Computed values

compound & symmetry & theory & result \\
\hline
Tl$_2$PtBr$_2$Cl$_4$ & I4/mmm, no. 139 & r2SCAN+rVV10 & ab-plane effective electron mass 0.65 m_0; electron effective mass along [001] 0.43 m_0 \\
RhPdZn$_6$ & Fmmm, no. 69 & r²SCAN & color coordinate L* 85; CIE a* 1; b* (CIELAB color) 8; C* value in CIELAB color space 8 \\